Calculations on a C atom (in a molecule with no bond to the surface; bonded to 2 H and 2 C; one of 2 alike) of intact adsorbed BuPO3H2 on amorphous SiO2 with 4.1 Si-CH3 groups/nm² (surface coverage 0.69 nm⁻²) with PBEsol ΔSCF on r2SCAN+rVV10 geometries (remark: not checked against measurements; one small patch, and a learned potential made the glass) yield a core-level C 1s binding-energy shift (relative to C bonded to 2 H and 2 C in gaseous BuPO3H2, a mean over 2 such atoms) of -0.98 eV. Calculations on a C atom (in C5H2F6O2; bonded to O and 2 C, and to Si of the surface) of reacted hexafluoroacetylacetone (enol) (inserted into a surface Si-Si bond) on Si(100)-(2×1):F with F–Si–Si–F dimers (surface coverage 0.85 nm⁻²) with PBEsol ΔSCF on r2SCAN+rVV10 geometries (remark: not checked against measurements; other products may be lower) yield a C 1s binding energy shift relative to C bonded to O and 2 C in gas-phase Hhfac (heavy-atom neighbors at 1.31, 1.36 and 1.52 Å) of -1.49 eV.